DFT results

formula	symmetry	method	result
Be7HgSi8As4P12	P1	HSE06	magnetic moment per atom 0.0 μB/atom
silver magnesium gallium sulfide AgMg$_2$GaS$_4$	I-42m	HSE06	computed lowest direct bandgap 3.37 eV